Simulation summary

Calculations on ZnAl2GeN4 in I-42m with DD-RSH-CAM with spin-orbit coupling yield a calculated bandgap of 4.9 eV.
With G0W0 with spin-orbit coupling, we obtain for α-Ga4GeO8 in #12 a calculated bandgap of 5.0 eV.
With HSE06, we obtain for F3V in #167 a calculated bandgap of 3.4 eV.
Calculations on ordered Cs0.5Li0.5Br in #129 with HSE06 yield a calculated bandgap of 5.5 eV.
With HSE06, we obtain for AsSc3Te3 in #11 a calculated bandgap of 0.0 eV.
Calculations on CsO8P2Ta in #12 with HSE06 yield a calculated bandgap of 5.2 eV.
With an optimally tuned hybrid with spin-orbit coupling, we obtain for O5Sc2Sr2 in #12 a calculated bandgap of 6.1 eV.
With HSE06, we obtain for Y2Te5 in Cmcm a calculated bandgap of 0.0 eV.
Calculations on NaBC in P63/mmc with HSE06 yield a calculated bandgap of 1.8 eV.
Calculations on AlO4P in #4 with HSE06 yield a calculated bandgap of 7.4 eV. When AlO4P (phase not stated) is measured, the optical gap is 8.1 eV.
With HSE06, we obtain for Ba3Ti2O7 in Fmm2 a calculated bandgap of 3.9 eV.
Calculations on BaGdSb in #139 with r2SCAN yield a calculated bandgap of 0.0 eV.
With HSE06, we obtain for Ba3Mn2O8 in #166 a calculated bandgap of 3.6 eV.
Calculations on Bi2Sn2Te5 in #164 with HSE06 with spin-orbit coupling yield a calculated bandgap of 0.0 eV.
With r2SCAN, we obtain for CoGa2Mg in #14 a calculated bandgap of 0.0 eV.
Calculations on Bi2Hf3Sb in #63 with HSE06 with spin-orbit coupling yield a calculated bandgap of 0.0 eV.
Calculations on Ge2Li2Ni in #55 (treated as non-magnetic) with r2SCAN yield a calculated bandgap of 0.0 eV.
Calculations on monoclinic Ga2S3 in Cc with HSE06 yield a calculated bandgap of 3.0 eV. When it is measured, the band gap is 3.2 eV.
With HSE06, we obtain for delta-AlF6K3 a calculated bandgap of 8.8 eV.
Calculations on GaMg2O6Sb in #146 with HSE06 yield a calculated bandgap of 4.5 eV.
With HSE06, we obtain for thortveitite-type Sc2Ge2O7 in C2/m a calculated bandgap of 6.3 eV.
With r2SCAN+rVV10, we obtain for As2BaP in #5 a calculated bandgap of 0.7 eV.
With PBEsol, we obtain for CaNbO3 in #62 a calculated bandgap of 0.0 eV.
With HSE06, we obtain for AcAs in Fm-3m a calculated bandgap of 0.4 eV.